Q: What does AM05 give for the (0001) surface of corundum-type V2O3 (space group R-3c) (4.8 Å film)?
A: The electronic density of states near the Fermi level (within about 0.2 eV) is 0.685 states/eV per atom, the spin polarization P close to the Fermi level is 86.12 % and the largest local spin magnetic moment μ_spin is 2.166 Bohr magnetons.

Q: What does PET-MAD-S 1.6 (machine-learned potential) give for ordered Sc0.6Al0.2In0.2N (space group P2/m, monoclinic)?
A: The Hill-averaged shear modulus G_H is 143.0 GPa, the Hill Young's modulus E_H is 349.2 GPa, the highest Γ-point phonon frequency of the simulation cell is 748.9 1/cm, the formation energy referenced to the R-3m phases of Sc3In2N5 and Sc3Al2N5 is 38.82 meV per atom, the Poisson's ratio (Voigt–Reuss–Hill average) is 0.221 and the v_L (polycrystal) is 8.719 km s⁻¹.

Q: What does PBEsol give for a bismuth-for-germanium substitution in ordered Ge0.5Sn0.5O2 (space group Cmmm, orthorhombic) (1 of 4 replaced)?
A: The length of lattice vector a is 6.636 Å, the cell parameter along the b axis is 6.651 Å, the lattice parameter c is 3.135 Å, the average of the 6 shortest interatomic distances from the doping site is 2.172 Å and the relative change in volume per atom is 6.840 %.

Q: What does PBEsol+SOC give for a zinc-for-aluminum substitution in fluorite-type Al2Cu (1 of 16 replaced)?
A: The electronic density of states near the Fermi level (within about 0.4 eV) is 0.278 states/eV per atom.

Task: estimate the r2SCAN result for a phosphorus-for-carbon substitution in 2H-silicon carbide (space group P63mc, hexagonal) (1 of 24 replaced) (remark: doubtful).
Answer: total spin moment m_s of the cell 0.392 Bohr magnetons and largest local spin magnetic moment μ_spin 0.005 Bohr magnetons

Task: estimate the HSE06 result for a film, in (11-20) orientation, of TaN (tantalum nitride) (t ≈ 7 Å, outermost Ta atoms replaced with Nb) (remark: doubtful: this k-mesh is coarse for a metal).
Answer: work function 3.99 eV

Task: estimate the LDA result for the (1 0 0) facet of tetragonal strontium titanate (space group I4/mcm, tetragonal) (film thickness 5.4 Å).
Answer: electron affinity (EA) 2.59 eV
As measured, SrTiO3 (perovskite, Pm-3m) has an electron affinity of 4.1 eV.

Task: estimate the PBEsol result for TiW4 (space group Fmmm, orthorhombic).
Answer: formation energy -0.04 eV per atom

Q: What does GFN1-xTB (tight binding) give for Nb2WMoS8 (space group Pmm2)?
A: The electronic density of states near the Fermi level (within about 0.4 eV) is 0.616 states/eV per atom.

Task: estimate the PBEsol result for the (11-20) facet of CuZnSe2 (space group R3m, rhombohedral) (film thickness 3.9 Å).
Answer: calculated bandgap 0.00 eV

Task: estimate the PBE result for Ta substituting for W in WMoO6 (space group P4mm) (under -1.5% of biaxial strain in the (001) plane, 1 in 4).
Answer: length of lattice vector a 5.251 Å, lattice parameter c 4.208 Å, average of the 5 shortest interatomic distances from the doping site 1.925 Å and relative change in volume per atom 0.915 %

Q: What does r2SCAN give for the (1 1 1) facet of body-centered cubic niobium (film thickness 12.3 Å)?
A: The electronic density of states near the Fermi level (within about 0.2 eV) is 1.052 states/eV per atom.

Q: What does rVV10 give for a 2D sheet of ordered MoTe1.5S0.5 (space group Cm, monoclinic) (1-layer) (remark: doubtful)?
A: The VBM depth below vacuum is 5.33 eV.

Q: What does MS2 give for the (1 1 0) facet of MgZrRuIn (space group P4mm, tetragonal) (film thickness 11.6 Å)?
A: The electronic density of states near the Fermi level (within about 0.2 eV) is 0.689 states/eV per atom.

Q: What does PET-OMat-S+D3(BJ) (machine-learned potential) give for As substituting for Te in MgZnTe2 (space group P-4m2) (1 in 16)?
A: The energy of substitution is 1.09 eV.

Task: estimate the LDA result for a neutral vacancy on the oxygen sublattice (next to 2 Nb) in TaNbO5 (space group Pm, monoclinic) (supercell size: 28 atoms) (remark: doubtful).
Answer: total spin moment m_s of the cell 0.373 Bohr magnetons and largest local spin magnetic moment μ_spin 0.117 Bohr magnetons